Calculated properties

When GaAgMg₂SeS₃ (Cm, No. 8) is calculated with DFT-r2SCAN, the calculated minimum vertical band gap is 2.505 eV.
When Ga₂ZnS₂TeSe (P1, No. 1) (+1.6% strain along the [001] axis, no transverse cell relaxation) is calculated with SCAN+rVV10, the strong-absorption onset (α = 10 μm⁻¹) is 2.681 eV, the reflectance at 589 nm is 26.03 %, the optical constant n at 589 nm is 3.077, the extinction coefficient at 589 nm is 0.133, the optical constant n at 193 nm is 2.088 and the extinction coefficient at 193 nm is 2.123.